When SnHf3Se8 (space group P-4, #81) is calculated with PET-MAD-S 1.6 (machine-learned potential), the VRH shear modulus G is 5.08 GPa, the Young's modulus E in the Hill approximation is 13.26 GPa, the elastic tensor component C11 is 20.34 GPa, the elastic tensor component C12 is 1.43 GPa, the elastic tensor component C13 is 11.91 GPa and the elastic tensor component C33 is 16.42 GPa.
When Mn2HgTe3 (space group Imm2, #44) is calculated with PET-OMat-S (machine-learned potential) (remark: not the ground state), the VRH shear modulus G is 12.79 GPa, the Young's modulus E in the Hill approximation is 34.17 GPa, the νH is 0.336, the polycrystalline longitudinal elastic wave velocity vl is 3.001 km s⁻¹, the S-wave velocity of the polycrystalline material is 1.492 km s⁻¹ and the θD^el is 154.8 K.
We ran GGA-PBE on CdHg2Se3 (space group P3m1) (remark: doubtful: the k-mesh, or the interpolation on it, may be too coarse) and found that its VRH shear modulus G is 13.26 GPa, its Young's modulus E in the Hill approximation is 36.12 GPa, its elastic tensor component C11 is 66.17 GPa, its elastic tensor component C12 is 35.29 GPa, its elastic tensor component C44 is 11.57 GPa and its νH is 0.361.
When delafossite AgInO2 (space group R-3m) is calculated with PET-OMat-S (machine-learned potential), the VRH shear modulus G is 28.43 GPa, the Young's modulus E in the Hill approximation is 78.29 GPa, the elastic tensor component C11 is 153.6 GPa, the elastic tensor component C12 is 62.03 GPa, the elastic tensor component C13 is 71.71 GPa and the elastic tensor component C33 is 268.0 GPa.
When Ta3Se2 (space group Aem2, #39) is calculated with MACE-MPA-0 (machine-learned potential), the VRH shear modulus G is 15.75 GPa and the Young's modulus E in the Hill approximation is 39.55 GPa.
We ran SevenNet-l3i5 (machine-learned potential) on Pd6Ge2Si (space group P-62c) and found that its VRH shear modulus G is 30.98 GPa, its Young's modulus E in the Hill approximation is 87.42 GPa, its maximum phonon frequency at Γ (simulation cell) is 326.1 1/cm and its relative energy taking the P-62m atomic ordering with 50% unlike-species pairs as zero is 27.42 meV atom⁻¹.
When HfZrN2 (space group R3m, #160) is calculated with PET-MAD-S 1.6 (machine-learned potential), the VRH shear modulus G is 62.83 GPa, the Young's modulus E in the Hill approximation is 169.2 GPa, the elastic tensor component C11 is 274.4 GPa, the elastic tensor component C12 is 144.5 GPa, the elastic tensor component C13 is 133.6 GPa and the elastic tensor component C33 is 276.3 GPa.
We ran PET-OMat-S (machine-learned potential) on CoCu2Al3 (space group P4/mmm, #123) and found that its VRH shear modulus G is 50.93 GPa, its Young's modulus E in the Hill approximation is 135.5 GPa, its elastic tensor component C11 is 157.3 GPa, its elastic tensor component C12 is 129.7 GPa, its elastic tensor component C13 is 114.3 GPa and its elastic tensor component C33 is 169.5 GPa.
We ran SevenNet-l3i5 (machine-learned potential) on LaB6 (space group Pm-3m, #221) and found that its VRH shear modulus G is 84.66 GPa, its Young's modulus E in the Hill approximation is 219.0 GPa, its elastic tensor component C11 is 368.1 GPa, its elastic tensor component C12 is 80.95 GPa, its elastic tensor component C44 is 58.57 GPa and its νH is 0.293. In experiments on it, the Young's modulus is 479 GPa (298 K), the C11 is 453 GPa, the C12 is 18 GPa (single crystal, 200 K, ultrasonic), the C44 is 90.1 GPa (single crystal, 300 K, sound velocity) and the Poisson's ratio is 0.2.
When MgSiO3 (space group Imm2, #44) (initial space group Imm2) is calculated with SevenNet-0 (machine-learned potential), the VRH shear modulus G is 84.03 GPa, the Young's modulus E in the Hill approximation is 214.4 GPa, the νH is 0.276, the polycrystalline longitudinal elastic wave velocity vl is 8.455 km s⁻¹, the S-wave velocity of the polycrystalline material is 4.703 km s⁻¹ and the θD^el is 756.0 K. In the lab, MgSiO3 (enstatite, Pbca) shows a Debye temperature of 731 K (from elastic constants, from room-temperature mean sound velocity). In the lab, MgSiO3 (orthorhombic) shows a Poisson's ratio of 0.216 (single crystal, 298 K, Hill average from single-crystal elastic constants, Brillouin scattering). In the lab, MgSiO3 (perovskite, Pnma) shows a shear modulus of 184 GPa (isotropic aggregate value), a longitudinal speed of sound of 10.94 km/s (298 K, isotropic average) and a transverse speed of sound of 6.49 km/s (298 K, ultrasonic). In the lab, MgSiO3 (phase not stated) shows a Young's modulus of 90 GPa (ceramic).
We ran PET-OMAD-S (machine-learned potential) on CsSnClI2 (space group Pmmm, #47) and found that its VRH shear modulus G is 6.21 GPa, its Young's modulus E in the Hill approximation is 16.64 GPa, its νH is 0.341, its polycrystalline longitudinal elastic wave velocity vl is 2.407 km s⁻¹, its S-wave velocity of the polycrystalline material is 1.183 km s⁻¹ and its θD^el is 115.2 K.
We ran PET-MAD-S 1.6+D3(BJ) (machine-learned potential) on GeSSe (space group P3m1, #156) and found that its VRH shear modulus G is 19.53 GPa, its Young's modulus E in the Hill approximation is 50.26 GPa, its elastic tensor component C11 is 129.0 GPa, its elastic tensor component C12 is 55.04 GPa, its elastic tensor component C13 is 12.64 GPa and its elastic tensor component C33 is 32.42 GPa.
When tetragonal LaC2 (space group I4/mmm, #139) is calculated with PET-OMat-S (machine-learned potential), the VRH shear modulus G is 30.37 GPa, the Young's modulus E in the Hill approximation is 81.89 GPa, the elastic tensor component C11 is 126.5 GPa, the elastic tensor component C12 is 71.74 GPa, the elastic tensor component C13 is 26.83 GPa and the elastic tensor component C33 is 344.2 GPa.
When PtNiCu2 (space group C2/m, #12) is calculated with SevenNet-0 (machine-learned potential), the VRH shear modulus G is 52.29 GPa, the Young's modulus E in the Hill approximation is 143.9 GPa, the νH is 0.376, the polycrystalline longitudinal elastic wave velocity vl is 4.601 km s⁻¹, the S-wave velocity of the polycrystalline material is 2.051 km s⁻¹ and the θD^el is 295.1 K.
When CoPtPd2Si4 (space group Pm) is calculated with MACE-MPA-0 (machine-learned potential), the VRH shear modulus G is 68.39 GPa, the Young's modulus E in the Hill approximation is 180.5 GPa, the νH is 0.319, the polycrystalline longitudinal elastic wave velocity vl is 5.504 km s⁻¹, the S-wave velocity of the polycrystalline material is 2.835 km s⁻¹ and the θD^el is 391.0 K.
We ran PET-OMat-S (machine-learned potential) on Al3V2As3 (space group R32, #155) and found that its VRH shear modulus G is 31.96 GPa, its Young's modulus E in the Hill approximation is 85.52 GPa, its elastic tensor component C11 is 127.5 GPa, its elastic tensor component C12 is 70.11 GPa, its elastic tensor component C13 is 65.69 GPa and its elastic tensor component C33 is 134.3 GPa.